First-principles data

- monolayer MoS2 on a polar monolayer of CuInP2Se6, 2×2 on 1×1 cells, the polar layer strained to fit, the polar layer's dipole away from MoS2, which lies on its side without the Cu: optB86b-vdW (remark: not checked against measurements) interlayer binding energy 20.41 meV/Å², interlayer spacing between the facing atomic planes 3.340 Å, electrostatic potential step (vacuum above minus below) -0.427 V
- c-Si, C_i: HSE06 hybrid DFT distance from the C atom to its nearest neighbour, Si (charge +1) 1.77 Å, distance from the C atom to its nearest neighbour, Si (charge 0) 1.74 Å, distance from the C atom to its nearest neighbour, Si (charge -1) 1.77 Å
- solid Rh(C6H10)(C5H5) (C6H10 has SMILES C=C(C)C(=C)C), molecular crystal, space group P21/c, 4 formula units per primitive cell, hypothetical packing copied from the Co analogue: rev-vdW-DF2 mean Rh-C bond length 2.186 Å, shortest intermolecular C-H contact 2.73 Å, shortest intermolecular H-H contact 2.19 Å, shortest intermolecular C-C contact 3.60 Å, shortest intermolecular Rh-C contact 4.04 Å
- In-Ga-Zn oxide (amorphous, 3:1:2 metal atomic ratio), O atom (bonded to 3 In and 1 Ga; 3.36 Å from the defect) at interstitial H (charge -1; as a hydroxyl; nearest metals Zn at 2.5 Å, Ga at 2.6 Å, Zn at 2.6 Å, Zn at 2.6 Å and In at 2.7 Å): LAK on r2SCAN geometries (remark: such values missed their lab check; a learned potential made the glass; it may ionize in a larger cell; metals trap two of the electrons, and in HSE06 such forms are almost never as stable as charge +1; includes a lasting rearrangement of the glass) quadrupole coupling C_Q of ¹⁷O 2.79 MHz
- gaseous GeO, name: germanium monoxide: PBE0-D3(BJ)//ωB97X-D3(BJ) vertical ionization energy 10.99 eV
- fragmentation of an isolated Ir(SiH3)(CO) molecule into Ir(SiH3)⁻ and CO upon electron attachment: PBE0-D3(BJ)//ωB97X-D3(BJ) (remark: not checked against measurements) thermochemical threshold energy at 0 K 0.81 eV
- freestanding polar orthorhombic (Pmn2_1) HfO2 (011) slab with 5 cation layers, indexing cell: 3.4 × 5.1 × 3.8 Å, surfaces: bare, face naming: by as-cut polarization: r2SCAN+rVV10 (remark: not checked against measurements; the film left that phase as it relaxed, and what it became depends on the search) spacing between cation layers 1 and 2 (counted from the polarization's positive face) 3.159 Å, spacing between cation layers 2 and 3 (counted from the polarization's positive face) 3.146 Å, spacing between cation layers 3 and 4 (counted from the polarization's positive face) 3.146 Å, spacing between cation layers 4 and 5 (counted from the polarization's positive face) 3.159 Å
- tetragonal (P42/nmc) Hf0.75Zr0.25O2 with Al on 12.5% of the cation sites and compensating vacancies on 3.12% of the O sites, stress-free, one quasi-random Hf21Zr7Al4O62 cell: r2SCAN+rVV10 (remark: the tetragonal cell is distorted, and is tetragonal only on average) effective coordination number of O 3.1, mean bond length of O 2.079 Å
- alpha-Al2O3 (space group R-3c), C on O's site next to N on O's site, charge 0, spin 1/2, about C1 symmetry, nucleus: Al with 5 O at 1.84 to 2.01 Å and 1 N at 1.92 Å, 2.81 Å from the atom with the most spin: HSE06 hybrid DFT net spin on the atom (in its Voronoi cell) 0.018 electrons, net s spin on the atom (in its PAW sphere) 0.007 electrons, net p spin on the atom (in its PAW sphere) 0.008 electrons, net d spin on the atom (in its PAW sphere) 0.002 electrons
- am-Ga2O3, O atom (neighbours Ga at 1.86 Å (which has 5 O), Ga at 1.89 Å (4 O), Ga at 1.91 Å (5 O); 2.31 Å from the defect) at an O vacancy (charge +2; the missing O was bonded to 4 Ga; nearest metals Ga at 1.9 Å, Ga at 2.1 Å, Ga at 2.4 Å, Ga at 2.6 Å and Ga at 3.1 Å): HSE06 ΔSCF on r2SCAN geometries (remark: not checked against measurements; a learned potential made the glass; without the cell's charged background, about 0.2 eV higher per unit of positive charge) core-level O 1s binding-energy shift (relative to its element's mean in the defect-free film) 0.39 eV
- gas-phase dissociative electron attachment e⁻ + Hf(OMe)4(AsH3) → Hf(OMe)3(AsH3) + OCH3⁻: r2SCAN-D4//ωB97X-D3(BJ) (remark: not checked against measurements) thermochemical threshold energy at 0 K 3.39 eV
- O3 adsorbate on non-crystalline SiO2 with an areal density of 4.1 Si-CH3 groups per nm², non-dissociative adsorption, θ = 0.69 nm⁻²: r2SCAN+rVV10 (remark: one small patch, and a learned potential made the glass; at best metastable, as a reacted form is lower in r2SCAN+rVV10) shortest nonbonded distance from adsorbate O to surface O 2.83 Å, largest change in O-O bond length on adsorption 0.005 Å
- gas-phase ion-pair formation e⁻ + RhCp(C2H4)(CO) → Rh(C2H4)(CO)⁺ + Cp⁻ + e⁻: ωB97M-V//ωB97X-D3(BJ) (remark: not checked against measurements; a ground state's spin is unsure) thermochemical threshold energy at 0 K 8.98 eV
- clean (0001) surface of ruthenium, reaction HfCl4 → HfCl3* + Cl* at a full inhibitor layer of methanesulfonic acid (bound by MeSO3H → CH3SO3* + ½ H2; 5.7 per nm²), 1.57 nm² supercell, gas pressure 10 Pa: transition-state theory on r2SCAN+rVV10 (remark: not checked against measurements; from a constrained structure, not a true saddle; includes a rearrangement of the surface; the inhibitors move aside, over an unknown barrier; the top may be a constrained point on the way into the layer; with estimated vibrations) log10 of the prefactor of the reaction from the adsorbed state in s⁻¹ (250 °C) 13.5, log10 of the rate constant of the reaction from the adsorbed state in s⁻¹ (250 °C) -2.1
- Ge-doped tetragonal Hf0.25Zr0.75O2 (P42/nmc) with 6.25% of the cation sites substituted, zero external stress, random alloy modelled by one Zr23Hf7Ge2O64 SQS: r2SCAN+rVV10 effective coordination number of O 3.0, mean bond length of O 2.101 Å
- gaseous (cyclopentadienyl)indium (InCp), In atom (bonded to 5 C), isolated molecule: r2SCAN on r2SCAN+rVV10 geometries Bader charge of In (ground state) 0.52 e, Bader charge of In (with the core hole, counting its charge) 1.07 e